Computed values

At the PBE+D3(BJ) level, MoS$_2$Se$_2$W [#187] (remark: doubtful) shows a static ε$_r$ of 13.3.

At the PBE+D4 level, In3AlPSb3 [R3m] shows an E$_f$ of -0.02 eV atom⁻¹.

At the MS2 level, O$_3$PbSn [#87] shows a hole conductivity effective mass (directional harmonic mean) of 3.161 m_e.

According to PET-OMat-S (machine-learned potential), PbSSeZn [#156] (remark: doubtful: it includes the strain energy of another functional's geometry) has an E$_f$ of -0.51 eV atom⁻¹.

According to DFT-PBE, CO$_6$Si$_2$ [#21] (remark: without LO-TO splitting) has a top zone-centre optical mode of 1238 cm⁻¹.

At the DFT-PBEsol level, Ag$_3$Pt [#10] shows a density of states within about 0.2 eV of the Fermi energy of 0.351 states/eV per atom and an average Fermi velocity of 7.924 10⁵ m/s.

According to DFT-PBEsol, AgAl$_3$ [#123] ((001) in-plane biaxial strain of -1%) has a density of states within about 0.2 eV of the Fermi energy of 0.347 states/eV per atom and an average of the two in-plane principal stresses (tension taken as positive) of -1.966 GPa.

According to PBE+D3(BJ), InAlO3 [R3m] (on the lattice of GaAlO3) has an average nearest-neighbor distance of 1.935 angstrom and an average distance from the In site to its 4 nearest neighbors of 1.992 angstrom.

At the DFT (LDA) level, Cs4SnGeCl12 [R-3m] shows a calculated minimum vertical band gap of 2.146 eV.

According to DFT-PBEsol, PbCdTe2 [R-3m] has an elastic stiffness constant C$_{44}$ of 25.31 GPa, a polycrystalline Poisson's ratio ν (Hill average) of 0.323, a polycrystalline P-wave velocity of 3.111 km/s, a transverse sound velocity v$_t$ of the polycrystalline aggregate of 1.591 km/s and a Debye temperature (elastic) of 170.6 K.

At the PBE+D3 level, BiSbSe$_2$Te [#160] shows a hole conductivity effective mass (directional harmonic mean) of 0.124 m_e.

According to DFT-PBEsol, MoN$_2$Nb [#164] ((0001) in-plane biaxial strain of +3%) has a density of states within about 0.2 eV of the Fermi energy of 0.488 states/eV per atom, a ΔE vs. the undeformed cell of 36.47 meV atom⁻¹ and an average of the two in-plane principal stresses (tension taken as positive) of 18.91 GPa.